DFT results

compound  case  functional  remark  ⁷¹Ga quadrupolar coupling constant C_Q [MHz]  quadrupole asymmetry parameter η
glassy Ga$_2$O$_3$  Ga atom (bonded to 5 O at 1.85 to 2.00 Å), pristine structure from quench run 5  r2SCAN  such values missed their lab check; a learned potential made the glass  -26.8  0.62